First-principles data

r2SCAN run on Hf3CoBi in P21/m finished: d_avg (Hf site to first-shell neighbours) = 2.924 Å
r2SCAN run on HfOSn2Ti5 in No. 8 finished: d_avg (Hf site to first-shell neighbours) = 2.231 Å
PBEsol run on FeHf5 in No. 12 finished: d_avg (Hf site to first-shell neighbours) = 3.077 Å
r2SCAN run on Al4CoHf2 in No. 8 (remark: doubtful: the result may have an error that comes from the set-up or the analysis) finished: d_avg (Hf site to first-shell neighbours) = 2.959 Å
r2SCAN run on GeHf2O8Si in No. 82 (remark: doubtful: the result may have an error that comes from the set-up or the analysis) finished: d_avg (Hf site to first-shell neighbours) = 2.151 Å
r2SCAN run on Hf5Ta2 in No. 12 finished: d_avg (Hf site to first-shell neighbours) = 3.170 Å
r2SCAN run on Hf4N3 in No. 12 finished: d_avg (Hf site to first-shell neighbours) = 2.251 Å